Si on C's site near the interface of nitrided SiO2 on the polar faces of 4H-SiC, 5.8 Å into the 4H-SiC from interface 2, the C face, (000-1), of 4H-SiC against nitrided SiO2, at a site bonded to 4 Si by r2SCAN (remark: one site in one model; one charge is only metastable; the same calculation in HSE06 missed its lab check) → (+2/+1) charge transition level above the VBM of 4H-SiC -0.32 eV